DFT results

Q: What does transition-state theory on HSE06-D3(BJ)//r²SCAN+rVV10 with a CCSD(T) cluster correction give for the reaction Si-H* + AlMe2Cl → Si-AlMeCl* + CH4 (ligand exchange on a hydrogen-ended surface) on dimerized silicon (100)-(2×1) with one Si–H bond per dimer atom (1.18 nm² supercell) (remark: not checked against measurements)?
A: The log10 of the reaction rate per free site (s⁻¹) from the gas phase at 1 Torr and 100 °C is -10.9, the log10 of the reaction rate per free site (s⁻¹) from the gas phase at 1 Torr and 200 °C is -8.5, the log10 of the reaction rate per free site (s⁻¹) from the gas phase at 1 Torr and 300 °C is -6.9, the log10 of the reaction rate per free site (s⁻¹) from the gas phase at 1 Torr and 400 °C is -5.8, the log10 of the rate constant (s⁻¹) for reaction from the adsorbed state at 100 °C is -7.2 and the log10 of the rate constant (s⁻¹) for reaction from the adsorbed state at 200 °C is -3.1.